Simulation summary

formula, symmetry, system, functional, lowest optical phonon at the zone centre (negative if imaginary) [cm⁻¹]
half-Heusler IrTiAs, -, at 8 GPa, PBEsol, 221.9
RuGe2, No. 58, -, r²SCAN, -74.59